According to PBEsol, Co7Ni5 [#25] (+3% strain applied along the [001] axis) has a density of states within about 0.4 eV of the Fermi energy of 1.158 states/eV per atom, a spin polarization near EF of -62.58 %, a maximum spin magnetic moment on a single atom of 1.698 Bohr magnetons, an elastic strain energy of 5.747 meV/atom and a uniaxial stress σ (positive in tension) of 5.876 GPa.
At the r²SCAN level, FeAu9Zn2 [P4/mmm] shows a density of states within about 0.4 eV of the Fermi energy of 0.429 states/eV per atom, a spin polarization near EF of -24.61 % and a maximum spin magnetic moment on a single atom of 3.231 Bohr magnetons.
At the TM level, RuRh2In3 [#139] (+2.25% biaxial strain parallel to (001)) shows a density of states within about 0.4 eV of the Fermi energy of 0.364 states/eV per atom.
According to HSE06, Ba3CaRu2S9 [#164] has a density of states within about 0.4 eV of the Fermi energy of 0.494 states/eV per atom.
At the r²SCAN level, ordered SrNi2Mg1.5Zn1.5 [#10] shows a density of states within about 0.4 eV of the Fermi energy of 0.499 states/eV per atom and a ΔE relative to the Cmmm configuration of -21.65 meV/atom.
At the LDA level, ZrSn3S7Te [#156] (+0.8% strain applied along the [1-100] axis) shows a density of states within about 0.4 eV of the Fermi energy of 0.164 states/eV per atom.
According to GFN1-xTB (tight binding), NbPt3S8 [#164] (+1.2% biaxial strain parallel to (0001)) (remark: doubtful: it relaxed to a cell whose proportions differ from the given one's by over 8%) has a density of states within about 0.4 eV of the Fermi energy of 0.610 states/eV per atom, an elastic strain energy of 1.311 meV/atom and a mean in-plane stress (negative in compression) of 1.018 GPa.
At the PBEsol level, Pt5Pd7 [#8] shows a density of states within about 0.4 eV of the Fermi energy of 1.619 states/eV per atom.